When free holes in S3SiTl2 in P-1 is calculated with HSE06 + SOC, the S at carrier concentration 1e+18 cm⁻³ and T = 900 K is 716 uV/K, the S at carrier concentration 1e+19 cm⁻³ and T = 900 K is 517 uV/K, the S at carrier concentration 1e+20 cm⁻³ and T = 900 K is 320 uV/K and the S at carrier concentration 1e+21 cm⁻³ and T = 900 K is 134 uV/K.